{"formula": "Ga-substituted 4H-SiC (P63mc, 2.08% of Si atoms replaced, dopant density 1.0×10²¹ cm⁻³)", "case": "neutral dopant in a periodic supercell, hexagonal site with 4 C neighbors, undoped r2SCAN lattice parameters, 3m site symmetry, without SOC", "xc": "TASK on r2SCAN geometries", "remark": "the same calculation in HSE06 missed its lab check; another form is close in energy, and other methods may prefer it", "optical effective mass along c (undoped host with as many holes in rigid bands) [m_e]": 0.942, "optical effective mass perpendicular to c (undoped host with as many holes in rigid bands) [m_e]": 1.07}
{"formula": "P6_3mc GaN with a substitutional Zn_Ga concentration of 6.1×10²⁰ cm⁻³ (1.39% of Ga sites)", "case": "periodically doped with neutral impurities, r2SCAN cell parameters from before doping, excluding SOC", "xc": "r2SCAN", "remark": "the same calculation in HSE06 missed its lab check", "optical effective mass along c (undoped host with as many holes in rigid bands) [m_e]": 1.53, "optical effective mass perpendicular to c (undoped host with as many holes in rigid bands) [m_e]": 1.45}
{"formula": "Mg-doped GaN (P63mc, 2.78% of Ga sites substituted, 1.2×10²¹ cm⁻³)", "case": "periodically doped with neutral impurities, r2SCAN cell parameters from before doping, excluding SOC", "xc": "TASK on r2SCAN geometries", "remark": "the same calculation in HSE06 missed its lab check", "optical effective mass along c (undoped host with as many holes in rigid bands) [m_e]": 1.40, "optical effective mass perpendicular to c (undoped host with as many holes in rigid bands) [m_e]": 1.39}
{"formula": "hexagonal SiC (4H, P6₃mc) containing 3.8×10²⁰ N atoms/cm³ in place of 0.781% of the C atoms", "case": "neutral dopant in a periodic supercell, hexagonal site with 4 Si neighbors, undoped r2SCAN lattice parameters, 3m site symmetry, without SOC", "xc": "TASK on r2SCAN geometries", "remark": "the same calculation in HSE06 missed its lab check; another form is close in energy, and other methods may prefer it", "optical effective mass along c (undoped host with as many electrons in rigid bands) [m_e]": 0.404, "optical effective mass perpendicular to c (undoped host with as many electrons in rigid bands) [m_e]": 0.384}
{"formula": "SnO2 (tetragonal, P42/mnm) with 3.12% W occupancy of the Sn site (8.6×10²⁰ cm⁻³)", "case": "periodically doped with neutral impurities, r2SCAN cell parameters from before doping, excluding SOC", "xc": "LAK on r2SCAN geometries", "remark": "the same calculation in HSE06 missed its lab check", "optical effective mass along c (undoped host with as many electrons in rigid bands) [m_e]": 0.335, "optical effective mass perpendicular to c (undoped host with as many electrons in rigid bands) [m_e]": 0.409}
{"formula": "Br-substituted SnO2 (P42/mnm, O-site dopant fraction x = 3.12%, N_Br = 1.7×10²¹ cm⁻³)", "case": "periodic array of neutral dopants, at the undoped r2SCAN lattice, site symmetry m, no spin-orbit coupling", "xc": "TASK on r2SCAN geometries", "remark": "the same calculation in HSE06 missed its lab check; another form is close in energy, and other methods may prefer it", "optical effective mass along c (undoped host with as many electrons in rigid bands) [m_e]": 0.406, "optical effective mass perpendicular to c (undoped host with as many electrons in rigid bands) [m_e]": 0.490}
{"formula": "P6_3mc ZnO with a substitutional Al_Zn concentration of 8.8×10²⁰ cm⁻³ (2.08% of Zn sites)", "case": "periodically doped with neutral impurities, r2SCAN cell parameters from before doping, excluding SOC", "xc": "LAK on r2SCAN geometries", "remark": "the same calculation in HSE06 missed its lab check", "optical effective mass along c (undoped host with as many electrons in rigid bands) [m_e]": 0.427, "optical effective mass perpendicular to c (undoped host with as many electrons in rigid bands) [m_e]": 0.443}
{"formula": "2H-MoSe2 (P63/mmc) with Ta on 12.5% of the Mo sites (2.0×10²¹ cm⁻³)", "case": "bulk layered crystal, periodic array of neutral dopants, at the undoped r2SCAN+rVV10 lattice, no spin-orbit coupling", "xc": "LAK on r2SCAN+rVV10 geometries", "remark": "the same calculation in HSE06 missed its lab check", "optical effective mass along c (undoped host with as many holes in rigid bands) [m_e]": 1.57, "optical effective mass perpendicular to c (undoped host with as many holes in rigid bands) [m_e]": 0.903}
{"formula": "Be-doped GaN (P63mc, 6.25% of Ga sites substituted, 2.7×10²¹ cm⁻³)", "case": "periodically doped with neutral impurities, r2SCAN cell parameters from before doping, excluding SOC", "xc": "r2SCAN", "remark": "the same calculation in HSE06 missed its lab check", "optical effective mass along c (undoped host with as many holes in rigid bands) [m_e]": 1.42, "optical effective mass perpendicular to c (undoped host with as many holes in rigid bands) [m_e]": 1.44}
{"formula": "2H-MoSe2 (P63/mmc) with Nb on 12.5% of the Mo sites (2.0×10²¹ cm⁻³)", "case": "bulk layered crystal, periodic array of neutral dopants, at the undoped r2SCAN+rVV10 lattice, no spin-orbit coupling", "xc": "r2SCAN on r2SCAN+rVV10 geometries", "remark": "the same calculation in HSE06 missed its lab check", "optical effective mass along c (undoped host with as many holes in rigid bands) [m_e]": 1.53, "optical effective mass perpendicular to c (undoped host with as many holes in rigid bands) [m_e]": 0.905}
{"formula": "SnO2 (P42/mnm) with F on 3.12% of the O sites (1.7×10²¹ cm⁻³)", "case": "periodic array of neutral dopants, at the undoped r2SCAN lattice, no spin-orbit coupling", "xc": "TASK on r2SCAN geometries", "remark": "the same calculation in HSE06 missed its lab check", "optical effective mass along c (undoped host with as many electrons in rigid bands) [m_e]": 0.406, "optical effective mass perpendicular to c (undoped host with as many electrons in rigid bands) [m_e]": 0.490}
{"formula": "Si3Ge in the P-4m2 structure with 2.08% substitution of Si by Al (7.5×10²⁰ cm⁻³)", "case": "ordered alloy, periodic array of neutral dopants, site beside 2 Si and 2 Ge, at the undoped r2SCAN lattice, site symmetry mm2, no spin-orbit coupling", "xc": "r2SCAN", "remark": "the same calculation in HSE06 missed its lab check; another form is close in energy, and other methods may prefer it", "optical effective mass along c (undoped host with as many holes in rigid bands) [m_e]": 0.343, "optical effective mass perpendicular to c (undoped host with as many holes in rigid bands) [m_e]": 0.344}
{"formula": "Si3Ge in the P-4m2 structure with 0.694% substitution of Si by As (2.5×10²⁰ cm⁻³)", "case": "ordered alloy, periodic array of neutral dopants, site beside 2 Si and 2 Ge, at the undoped r2SCAN lattice, site symmetry mm2, no spin-orbit coupling", "xc": "r2SCAN", "remark": "the same calculation in HSE06 missed its lab check; another form is close in energy, and other methods may prefer it", "optical effective mass along c (undoped host with as many electrons in rigid bands) [m_e]": 0.328, "optical effective mass perpendicular to c (undoped host with as many electrons in rigid bands) [m_e]": 0.521}
{"formula": "Ti-doped ZnO (P63mc, 6.25% of Zn sites substituted, 2.6×10²¹ cm⁻³)", "case": "periodically doped with neutral impurities, r2SCAN cell parameters from before doping, excluding SOC", "xc": "LAK on r2SCAN geometries", "remark": "the same calculation in HSE06 missed its lab check; dopant states pin the Fermi level, so the carrier count is an estimate", "optical effective mass along c (undoped host with as many electrons in rigid bands) [m_e]": 0.546, "optical effective mass perpendicular to c (undoped host with as many electrons in rigid bands) [m_e]": 0.564}
{"formula": "2H-MoS2 (P63/mmc) with Ta on 2% of the Mo sites (3.7×10²⁰ cm⁻³)", "case": "bulk layered crystal, periodic array of neutral dopants, at the undoped r2SCAN+rVV10 lattice, no spin-orbit coupling", "xc": "r2SCAN on r2SCAN+rVV10 geometries", "remark": "the same calculation in HSE06 missed its lab check", "optical effective mass along c (undoped host with as many holes in rigid bands) [m_e]": 0.913, "optical effective mass perpendicular to c (undoped host with as many holes in rigid bands) [m_e]": 0.734}
{"formula": "2H-MoS2 (P63/mmc) with Re on 12.5% of the Mo sites (2.3×10²¹ cm⁻³)", "case": "bulk layered crystal, periodic array of neutral dopants, at the undoped r2SCAN+rVV10 lattice, no spin-orbit coupling", "xc": "TASK on r2SCAN+rVV10 geometries", "remark": "the same calculation in HSE06 missed its lab check", "optical effective mass along c (undoped host with as many electrons in rigid bands) [m_e]": 1.93, "optical effective mass perpendicular to c (undoped host with as many electrons in rigid bands) [m_e]": 0.685}
{"formula": "hexagonal 2H-MoSe2 (P63/mmc) with Se sites 2.08% occupied by As (6.7×10²⁰ dopants/cm³)", "case": "layered bulk, neutral dopants in a periodic supercell, undoped r2SCAN+rVV10 lattice parameters, without SOC", "xc": "HSE06 on r2SCAN+rVV10 geometries", "remark": "this method missed its lab check", "optical effective mass along c (undoped host with as many holes in rigid bands) [m_e]": 1.23, "optical effective mass perpendicular to c (undoped host with as many holes in rigid bands) [m_e]": 0.806}
{"formula": "Si3Ge (P-4m2) with As on 2.08% of the Si sites (7.5×10²⁰ cm⁻³)", "case": "ordered alloy, periodic array of neutral dopants, site beside 2 Si and 2 Ge, at the undoped r2SCAN lattice, site symmetry mm2, no spin-orbit coupling", "xc": "r2SCAN", "remark": "the same calculation in HSE06 missed its lab check; another form is close in energy, and other methods may prefer it", "optical effective mass along c (undoped host with as many electrons in rigid bands) [m_e]": 0.426, "optical effective mass perpendicular to c (undoped host with as many electrons in rigid bands) [m_e]": 0.453}
{"formula": "Cl-substituted SnO2 (P42/mnm, O-site dopant fraction x = 3.12%, N_Cl = 1.7×10²¹ cm⁻³)", "case": "ordered neutral dopants, lattice constants fixed at pristine r2SCAN values, dopant site symmetry mm2, SOC neglected", "xc": "HSE06 on r2SCAN geometries", "remark": "this method missed its lab check; another form is close in energy, and other methods may prefer it", "optical effective mass along c (undoped host with as many electrons in rigid bands) [m_e]": 0.376, "optical effective mass perpendicular to c (undoped host with as many electrons in rigid bands) [m_e]": 0.463}
{"formula": "Nb-doped ZnO (P63mc, 2.78% of Zn sites substituted, 1.2×10²¹ cm⁻³)", "case": "periodic array of neutral dopants, at the undoped r2SCAN lattice, site symmetry m, no spin-orbit coupling", "xc": "LAK on r2SCAN geometries", "remark": "the same calculation in HSE06 missed its lab check; another form is close in energy, and other methods may prefer it", "optical effective mass along c (undoped host with as many electrons in rigid bands) [m_e]": 0.458, "optical effective mass perpendicular to c (undoped host with as many electrons in rigid bands) [m_e]": 0.475}
{"formula": "Al-substituted R3m InGaZnO4 (Zn-site fraction 4%, dopant density 4.9×10²⁰ cm⁻³)", "case": "layered Ga/Zn ordering, periodically repeated neutral impurities, r2SCAN lattice of the pure host crystal, spin-orbit coupling not included", "xc": "LAK on r2SCAN geometries", "remark": "the same calculation in HSE06 missed its lab check", "optical effective mass along c (undoped host with as many electrons in rigid bands) [m_e]": 0.361, "optical effective mass perpendicular to c (undoped host with as many electrons in rigid bands) [m_e]": 0.358}
{"formula": "R3m InGaZnO4 with 11.1% of the Zn atoms replaced by Ge (1.4×10²¹ cm⁻³)", "case": "layered Ga/Zn ordering, periodically repeated neutral impurities, r2SCAN lattice of the pure host crystal, spin-orbit coupling not included", "xc": "HSE06 on r2SCAN geometries", "remark": "this method missed its lab check", "optical effective mass along c (undoped host with as many electrons in rigid bands) [m_e]": 1.05, "optical effective mass perpendicular to c (undoped host with as many electrons in rigid bands) [m_e]": 0.514}
{"formula": "hexagonal SiC (4H, P6₃mc) containing 7.6×10²⁰ As atoms/cm³ in place of 1.56% of the C atoms", "case": "neutral dopant in a periodic supercell, hexagonal site with 4 Si neighbors, undoped r2SCAN lattice parameters, 3m site symmetry, without SOC", "xc": "LAK on r2SCAN geometries", "remark": "the same calculation in HSE06 missed its lab check; another form is close in energy, and other methods may prefer it", "optical effective mass along c (undoped host with as many electrons in rigid bands) [m_e]": 0.566, "optical effective mass perpendicular to c (undoped host with as many electrons in rigid bands) [m_e]": 0.388}
{"formula": "B-substituted 4H-SiC (P63mc, 2.78% of Si atoms replaced, dopant density 1.3×10²¹ cm⁻³)", "case": "neutral dopant in a periodic supercell, hexagonal site with 4 C neighbors, undoped r2SCAN lattice parameters, 3m site symmetry, without SOC", "xc": "TASK on r2SCAN geometries", "remark": "the same calculation in HSE06 missed its lab check; another form is close in energy, and other methods may prefer it", "optical effective mass along c (undoped host with as many holes in rigid bands) [m_e]": 0.923, "optical effective mass perpendicular to c (undoped host with as many holes in rigid bands) [m_e]": 1.07}